First-principles data

Q: What does DFT (PBEsol) give for Zn4MgSe5 (space group I-4)?
A: The bulk modulus B_0 is 61 GPa.

Q: What does HSE06 hybrid DFT give for PbSiS4 (space group I-4)?
A: The volume is 26.9 Å^3/atom.